Computed values

Formula; Space group; Theory; Remark; Result
Pb₃Ca₂O₈; C2/m; HISS+SOC; -; calculated minimum direct band gap 3.276 eV
Hf₂Hg₃Cs₂S₈; P1̄; r2SCAN meta-GGA; -; lowest zone-centre optic mode frequency (negative when imaginary) 15.78 cm^-1
ordered Ba₃In₀.₅Ga₀.₅O₅; I4̄2m; rev-vdW-DF2; doubtful: it includes the strain energy of another functional's geometry; energy of mixing ΔE_mix (reference states: Ba₃GaO₅ and Ba₃InO₅, both in space group I4/mcm) 7.730 meV/atom
LiTlZrF6; P312; r2SCAN meta-GGA; -; "lowest zone-centre optic mode frequency (negative when imaginary) 49.16 cm^-1; average high-frequency dielectric constant 2.297; long-wavelength index of refraction (isotropic average) 1.516; linear birefringence (e-ray index minus o-ray index) 0.023"